Simulation summary

r²SCAN run on SrHfSiO₅ (C2/c) finished: mass per unit volume = 5.81 g/cm³, ΔE vs. competing phases = 8 meV per atom, cohesive energy per atom = 6.84 eV atom⁻¹